First-principles data

1. triclinic Fe₁₀O₁₁ (P1̄, triclinic): r²SCAN+U net moment per magnetic atom with spins free to turn 0.00 μB
2. trigonal Bi₂FeO₆ (P321, trigonal): r²SCAN+U net moment per magnetic atom with spins free to turn 4.49 μB
3. double perovskite Ba₂MnWO₆: r²SCAN+U net moment per magnetic atom with spins free to turn 0.00 μB